Calculated properties

non-crystalline HfO₂ with 6.7 surface OH groups per square nanometer, reaction O-H* + Hf(OtBu)4 → O-Hf(OtBu)3* + tBuOH (Hf(OtBu)4 = tetrakis(tert-butoxo)hafnium), in-plane cell area 2.39 nm², pressure of the gas 10 Pa / transition-state theory on optB88-vdW//r²SCAN+rVV10 (remark: r2SCAN+rVV10 missed its lab check on sticking probabilities; one patch of a glass that a learned potential made) / Arrhenius activation energy of the surface reaction starting from the adsorbed state at 250 °C 0.28 eV / log10 of the rate constant from the adsorbed state in s⁻¹ at 250 °C 10.6 / base-10 logarithm of the reactive sticking coefficient, 250 °C 0.0
non-crystalline SiO₂ with 4.1 surface OH groups per square nanometer, reaction [C2H3O2]* + HfCp2Cl2 → Cl* + [C2H3O2]Hf(C5H5)2Cl (HfCp2Cl2 = dichlorobis(cyclopentadienyl)hafnium) at a full inhibitor layer of acetic acid (bound by AcOH + OH* → C2H3O2* + H2O; 3.4 per nm²), in-plane cell area 1.45 nm², pressure of the gas 10 Pa / transition-state theory on r²SCAN+rVV10 (remark: not checked against measurements; a spectator ligand has slipped on or left its metal; from a constrained structure, not a true saddle; one patch of a glass that a learned potential made; the slab has a lower form; with estimated vibrations) / Arrhenius activation energy of the surface reaction starting from the adsorbed state at 250 °C 2.22 eV / log10 of the prefactor of the reaction from the adsorbed state in s⁻¹ at 250 °C 10.6 / log10 of the rate constant from the adsorbed state in s⁻¹ at 250 °C -10.8 / log10(k_−1/s⁻¹) for the reverse step at 250 °C 1.4 / base-10 logarithm of the reactive sticking coefficient, 250 °C -20.5
clean W(110) surface, reaction Hf(MeCp)2Me(OMe) → C14H19HfO* + H* (by C-H scission; Hf(MeCp)2Me(OMe) = methoxo(methyl)bis(methylcyclopentadienyl)hafnium), in-plane cell area 1.13 nm², pressure of the gas 10 Pa / transition-state theory on rev-vdW-DF2//r²SCAN+rVV10 (remark: this method missed its lab check on sticking probabilities; crowded by its periodic images; the adsorbed molecule has a nearly broken bond; with estimated vibrations) / Arrhenius activation energy of the surface reaction starting from the adsorbed state at 250 °C 0.09 eV / log10 of the rate constant from the adsorbed state in s⁻¹ at 250 °C 12.6
non-crystalline Ta₂O₅ with 4.7 surface OH groups per square nanometer, reaction O-H* + RuCp2 → O-Ru(C5H5)* + CpH (RuCp2 = bis(cyclopentadienyl)ruthenium), in-plane cell area 1.27 nm², pressure of the gas 10 Pa / transition-state theory on r²SCAN+rVV10 (remark: this method missed its lab check on sticking probabilities; one patch of a glass that a learned potential made; the slab has a lower form) / Arrhenius activation energy of the surface reaction starting from the adsorbed state at 250 °C 1.40 eV / log10 of the prefactor of the reaction from the adsorbed state in s⁻¹ at 250 °C 12.1 / log10 of the rate constant from the adsorbed state in s⁻¹ at 250 °C -1.4 / log10(k_−1/s⁻¹) for the reverse step at 250 °C 8.8 / base-10 logarithm of the reactive sticking coefficient, 250 °C -11.2